According to RPBE//rev-vdW-DF2, Al(C2H5)I2* → Al(C2H5)I* + I* on Al/Cu-terminated η2-CuAl(001) (axes b < c < a) has an activation energy (Ea) relative to the adsorbed reactant state of 0.35 eV and an energy of the activated complex relative to the reactant in the gas phase of -0.94 eV.
According to rev-vdW-DF2, the reaction CH3CH2OH* → CH3CHOH* + H* on Mo(110) precovered with 4.5 N(CH3)2 per nm² (1.12 nm² cell) (remark: this method missed its lab check on clean surfaces' barriers; the layer rearranges into a higher form than its reference, and a lower one may exist) has an activation energy (Ea) relative to the adsorbed reactant state of 0.78 eV, an ETS − E(separately adsorbed products) of 1.00 eV and an energy of the activated complex relative to the reactant in the gas phase of 0.46 eV.
At the RPBE//rev-vdW-DF2 level, RuOF4* → RuOF3* + F* on Ru(0001) already carrying 15.7 × 10¹⁴ Zn adatoms/cm² (supercell area of 1.02 nm²) (remark: an adsorbed state may be short-lived; the barrier may be far too high, as the path may not begin at the reactant's lowest pose) shows an activation energy (Ea) relative to the adsorbed reactant state of 0.95 eV.
According to rev-vdW-DF2, the reaction NiCl2* → NiCl* + Cl* on Ni/Si-terminated NiSi(111) precovered with 3.5 N(CH3)2 per nm² (1.16 nm² cell) (remark: this method missed its lab check on clean surfaces' barriers; the layer rearranges into a higher form than its reference, and a lower one may exist; it may split as it lands) has an activation energy (Ea) relative to the adsorbed reactant state of 0.47 eV.
At the RPBE//rev-vdW-DF2 level, the dissociation step *CHCHCCHCHCHCCH → *CHCCHCHCHCCH + *CH on the (100) facet of Rh shows an activation energy (Ea) relative to the adsorbed reactant state of 1.20 eV.
At the r²SCAN+rVV10//rev-vdW-DF2 level, the dissociation of adsorbed SiBrCl3 into adsorbed SiBrCl2 and Cl on Si/Ti-terminated C54 TiSi2(131) (a < b < c setting) (remark: the same calculation in rev-vdW-DF2 missed its lab check) shows an activation energy (Ea) relative to the adsorbed reactant state of 0.13 eV and an energy of the activated complex relative to the reactant in the gas phase of -0.79 eV.
According to r²SCAN+rVV10//rev-vdW-DF2, Hf(N(CH3)2)4(NH2)* → Hf(N(CH3)2)4* + NH2* on Hf/N-terminated HfN(100) (remark: the same calculation in rev-vdW-DF2 missed its lab check) has an activation energy (Ea) relative to the adsorbed reactant state of 1.13 eV.
At the optB88-vdW//rev-vdW-DF2 level, the cyclo[CH(CH2CH3)CH2CH2CH2CH2](a) → cyclo[C(CH2CH3)CH2CH2CH2CH2](a) + H(a) step on a NiAl(100) slab with Al termination (remark: the same calculation in rev-vdW-DF2 missed its lab check; further bonds break past the saddle) shows an activation energy (Ea) relative to the adsorbed reactant state of 1.13 eV and an energy of the activated complex relative to the reactant in the gas phase of 0.47 eV.
According to r²SCAN+rVV10//rev-vdW-DF2, the reaction Ir(C2H4)2(Cp)* → Ir(C2H4)2* + (Cp)* on Ir(111) precovered with 1.9 (Cp) per nm² (supercell area of 1.61 nm²) (remark: the same calculation in rev-vdW-DF2 missed its lab check on clean surfaces' barriers; the layer has a lower arrangement that the search missed; the path may rise further; only an estimate, as no saddle converged) has an activation energy (Ea) relative to the adsorbed reactant state of 1.06 eV.
At the optB88-vdW//rev-vdW-DF2 level, the reaction SiF2I* → SiFI* + F* on Si/Ti-terminated Ti5Si3(0001) (remark: the same calculation in rev-vdW-DF2 missed its lab check; the program warned about an electronic state; the barrier may be too low, as DFT didn't follow the whole path) shows an activation energy (Ea) relative to the adsorbed reactant state of 0.49 eV.
At the rev-vdW-DF2 level, *CH2CH2I → *C2H4 + *I over Pt(111) (remark: this method missed its lab check) shows an activation energy (Ea) relative to the adsorbed reactant state of 0.06 eV.
According to RPBE//rev-vdW-DF2, the reaction Co(acac)2* → Co(CH3C(O)CHC(CH2)O)(acac)* + H* on Si-terminated CoSi2(111) precovered with 16.1 Si per nm² (1.49 nm² cell, acac: acetylacetonate) (remark: the reactant is unbound in this method, so this means little) has an activation energy (Ea) relative to the adsorbed reactant state of 1.02 eV.
According to rev-vdW-DF2, the reaction Zr(MeCp)(CH3)* → Zr(CH3)* + (MeCp)* on Al-terminated D023-ZrAl3(110) (remark: this method missed its lab check) has an activation energy (Ea) relative to the adsorbed reactant state of 2.41 eV.
At the optB88-vdW//rev-vdW-DF2 level, the reaction Al(N(CH3)2)2(acac)* → Al(N(CH3)2)2* + acac* on Al/Cu-terminated θ-CuAl2(101) (acac: acetylacetonate) (remark: the same calculation in rev-vdW-DF2 missed its lab check; the surface itself rearranges) shows an activation energy (Ea) relative to the adsorbed reactant state of 0.79 eV and an energy of the activated complex relative to the reactant in the gas phase of -1.47 eV.
According to r²SCAN+rVV10//rev-vdW-DF2, the reaction Al(C2H5)(Cp)* → Al(Cp)* + C2H5* on Al-terminated Ni2Al3(10-11) (remark: the same calculation in rev-vdW-DF2 missed its lab check; an adsorbate's ring lies on the surface, and has nearly left its metal; the barrier may be far too high, as the path may not begin at the reactant's lowest pose) has an activation energy (Ea) relative to the adsorbed reactant state of 0.70 eV.
At the rev-vdW-DF2 level, the elementary step MoBr2* + * → MoBr* + Br* on Mo5Si3(110) with Si termination (remark: this method missed its lab check) shows an activation energy (Ea) relative to the adsorbed reactant state of 1.37 eV.
According to RPBE//rev-vdW-DF2, the reaction SiF2CH3* → SiFCH3* + F* on Mo/Si-terminated tetragonal MoSi2(110) has an activation energy (Ea) relative to the adsorbed reactant state of 0.73 eV.
At the RPBE//rev-vdW-DF2 level, the reaction SiHCl3* → SiHCl2* + Cl* on Si-terminated MnP-type RhSi(011) (axes b < a < c) precovered with 3.8 PF3 per nm² (1.58 nm² cell) (remark: the reactant is unbound in this method, so this means little) shows an activation energy (Ea) relative to the adsorbed reactant state of 2.19 eV.
According to r²SCAN+rVV10//rev-vdW-DF2, dissociation of adsorbed SiHCl3 into SiHCl2* and Cl* on Si-terminated Mo3Si(110) bearing 3.7 PF3 per nm² (supercell area of 1.35 nm²) (remark: the same calculation in rev-vdW-DF2 missed its lab check on clean surfaces' barriers; a lower path, on which other bonds change too, may exist) has an activation energy (Ea) relative to the adsorbed reactant state of 0.77 eV and an ETS − E(separately adsorbed products) of 1.21 eV.
According to RPBE//rev-vdW-DF2, the reaction Ru(acac)* → Ru* + acac* on Al/Ru-terminated RuAl(110) (acac: acetylacetonate) has an activation energy (Ea) relative to the adsorbed reactant state of 0.69 eV.
According to r²SCAN+rVV10//rev-vdW-DF2, the reaction SiClF3* → SiF3* + Cl* on Si-terminated ZrSi2(021) (axes c < a < b) (remark: the same calculation in rev-vdW-DF2 missed its lab check; DFT didn't follow the whole path) has an activation energy (Ea) relative to the adsorbed reactant state of 0.64 eV and an energy of the activated complex relative to the reactant in the gas phase of 0.36 eV.